[DFT-PBEsol] cubic YPd7 in Fm-3m, no. 225, neutral H in an interstitial position, Pd-rich limit, 32-atom supercell: formation energy = -0.49 eV
[DFT-PBEsol] h-lithium manganese borate, neutral vacancy on the O sublattice (site 3 of 3), 36-atom host supercell, chemical potentials taken from the elemental phases (remark: not the ground state): formation energy = 6.03 eV
[DFT-r2SCAN] monoclinic Rb2Li2ZrTe4 in C2, no. 5, neutral Li antisite on the Zr site, 36-atom host supercell, chemical potentials taken from the elemental phases: formation energy = 2.87 eV
[DFT-HSE06] monoclinic ordered Ga0.75Al0.25P0.5As0.5 in Pm, no. 6, neutral Li in an interstitial position, 32-atom host supercell, chemical potentials taken from the elemental phases (remark: doubtful: it includes the strain energy of another functional's geometry): formation energy = 0.86 eV
[DFT-PBEsol] hexagonal LaRh3Ga2 in P6/mmm, no. 191, neutral C in an interstitial position, 36-atom host supercell, chemical potentials taken from the elemental phases: formation energy = 1.57 eV
[DFT-PBEsol] trigonal ordered In0.5Al1.5BP3 in P3m1, no. 156, neutral vacancy on the Al sublattice (site 2 of 3), 36-atom host supercell, chemical potentials taken from the elemental phases: formation energy = 3.29 eV
[MACE-MPA-0 (machine-learned potential)] tetragonal ScRh2Si in I4/mmm, no. 139, neutral vacancy on the Sc sublattice, 32-atom host supercell, chemical potentials taken from the elemental phases (remark: doubtful: it relaxed to a cell whose proportions differ from the given one's by over 8%): formation energy = 2.17 eV
[r2SCAN+rVV10] tetragonal ordered YOBr0.5I0.5 in P4mm, no. 99, neutral I antisite on the Br site, 48-atom host supercell, chemical potentials taken from the elemental phases: formation energy = 0.59 eV
[vdW-DF-cx] tetragonal La2Rh4AlGe3 in P-4m2, no. 115, neutral vacancy on the Ge sublattice (4-fold site), 30-atom host supercell, chemical potentials taken from the elemental phases (remark: doubtful: it includes the strain energy of another functional's geometry): formation energy = 1.87 eV
[BEEF-vdW] hexagonal CaPt4Al6 in P-6m2, no. 187, neutral Al antisite on the Pt site (10-fold site), 66-atom host supercell, chemical potentials taken from the elemental phases (remark: doubtful: it includes the strain energy of another functional's geometry): formation energy = 1.83 eV
[DFT-HSE06] Tl2SeI4 in I4/mmm, neutral Tl vacancy, 28-atom cell, from the pure elements (remark: doubtful: it includes the strain energy of another functional's geometry): formation energy = 2.04 eV
[MACE-MPA-0 (machine-learned potential)] Mg3CdZn2S6 in Cm, neutral Mg vacancy (site 2 of 3), 36-atom cell, from the pure elements: formation energy = 4.88 eV